Computed values

With r²SCAN, we obtain for Eu2RhH5 (I4mm) a bulk modulus of 49 GPa. With r²SCAN, we obtain for SrRu2Si2 (I4/mmm) (no spin) a bulk modulus of 78 GPa.